Computed values

gaseous Nb(SH)5, name: pentakis(sulfanyl)niobium / ωB97X-D3(BJ) / shortest distance from the central niobium atom to a ligand sulfur atom: 2.324 Å / longest Nb(center)–S(ligand) distance: 2.391 Å / smallest S–Nb–S valence angle: 79 degrees / widest S–Nb–S angle: 156 degrees